According to SevenNet-0 (machine-learned potential), alpha-strontium disilicide (+2.25% biaxial strain in the (001) plane) has a lowest zone-centre optic mode frequency (negative when imaginary) of 39.76 cm⁻¹. At the MACE-MPA-0+D3(BJ) (machine-learned potential) level, AuCuIn<sub>2</sub>O<sub>4</sub> [C2/m, #12] shows a lowest zone-centre optic mode frequency (negative when imaginary) of 64.07 cm⁻¹.